r2SCAN+rVV10 predicts that C8H20F4O4Te (space group P2_1) has a nearest neighbours (C–H) of 1.09 Å, a nearest neighbours (C–O) of 1.42 Å and a nearest neighbours (Te–F) of 1.89 Å.

r²SCAN predicts that La3InSn3 (space group C2/m) has an elastic constant (C44) of 51.2 GPa, an elastic constant (C55) of 15.9 GPa, an elastic constant (C66) of 30.2 GPa, an elastic constant (C15) of -2.3 GPa, an elastic constant (C25) of 2.6 GPa and an elastic constant (C35) of -6.0 GPa.